DFT results

Compound; System; Method; Defect's donor level by HSE06, below the conduction-band bottom [eV]; Defect's acceptor level by HSE06, above the valence-band top [eV]; Defect's deepest level by HSE06, from the nearer band edge [eV]; Formation energy of interstitial H⁺ at the valence-band top, from H2 gas, by HSE06 [eV]
zinc silicate-I; interstitial H atom; the study of a defect in HSE06 (with r2SCAN's lattice and size correction); 0.62; 4.21; 0.62; -2.10